DFT results

According to DFT-PBEsol, hexagonal Ca₃VCAs₂ (space group #187) has a ρ of 3.668 g/cm³, an average nearest-neighbor distance of 2.563 Å, a lattice constant a of 3.679 Å, a unit cell dimension c of 12.86 Å and an average V-site bond length (3 nearest neighbors) of 2.124 Å. At the DFT-PBEsol level, TaNb2P3 (space group I4/mmm) shows a ρ of 8.029 g/cm³, an average nearest-neighbor distance of 2.479 Å, a lattice constant a of 3.547 Å, a unit cell dimension c of 15.11 Å and an average P-site bond length (6 nearest neighbors) of 2.513 Å. At the DFT-PBE level, monoclinic In₂AlAsSb₂ (space group #6) shows a ρ of 4.983 g/cm³, an average nearest-neighbor distance of 2.669 Å, a lattice constant a of 7.779 Å, a length of lattice vector b of 4.476 Å, a unit cell dimension c of 11.01 Å and a conventional unit-cell parameter β of 90.08 °. At the DFT-PBE level, tetragonal YPbPTe (space group #123) shows a ρ of 6.526 g/cm³, an average nearest-neighbor distance of 3.060 Å, a lattice constant a of 4.327 Å, a unit cell dimension c of 6.180 Å and an average Te-site bond length (6 nearest neighbors) of 3.070 Å.